DFT results

With DFT-PBE, we obtain for the (010) surface of CuGaSeTe [Cc] (4.2 Å film) a surface energy of 0.24 J/m2.

Calculations on a 2D sheet of monoclinic lead tin oxide PbSn2O3 [P2_1/m] (layer number N = 1) with rev-vdW-DF2 yield an electron affinity of 2.53 eV.

Calculations on rhombohedral Tl3VSe3S [R3m] with TPSS (remark: doubtful: it includes the strain energy of another functional's geometry) yield an energy of mixing from Tl3VSe4 and Tl3VS4 in the I-43m structure of -0.895 meV/atom.

With SevenNet-0 (machine-learned potential), we obtain for the (001) surface of reidite (ZrSiO4) (13.3 Å thick film) a surface energy of 0.82 J/m2.

Calculations on the (010) surface of InAl2Sb3 [Imm2] (13.5 Å film) with DFT (r2SCAN) yield an ionization energy of 4.95 eV.

Calculations on the (11-20) surface of trigonal Ca2SbCl [P3m1] (11.4 Å thick film) with HSE06@PBE yield an electron affinity of 2.42 eV.

With DFT (r2SCAN), we obtain for neutral Nb on the Ti site (Nb(Ti)) in tetragonal intermetallic TiNbCuAl5 [P4/mmm] (32-atom simulation cell) a density of states within about 0.4 eV of the Fermi level of 0.615 states/eV per atom.

Calculations on orthorhombic tungsten molybdenum silicide WMoSi4 [Cmmm] with BLYP (remark: doubtful) yield a density of states within about 0.2 eV of the Fermi level of 0.081 states/eV per atom.

Calculations on trigonal cadmium zinc oxide CdZnO2 [P3m1] with DFT-PBE yield a volume of 14.6 Å³/atom.

Calculations on N on the O site (N(O)) (next to 2 V and 1 W) in orthorhombic tungsten vanadium oxide WVO4 [Cmmm] (on 1 of 16 sublattice sites) with DFT-PBEsol (remark: not the ground state) yield a substitution energy of 2.67 eV.

With DFT-PBE, we obtain for the (110) surface of GeBiTe2 [P2/m] (12.3 Å film) (remark: doubtful: it includes the strain energy of another functional's geometry) a surface energy of -0.01 J/m2.

Calculations on a neutral Co-on-Zn antisite (site 1 of 3) in Co2Zn11 [I-43m] (26-atom cell, Zn-rich) with MACE-MPA-0 (machine-learned potential) yield a defect formation energy of 0.70 eV.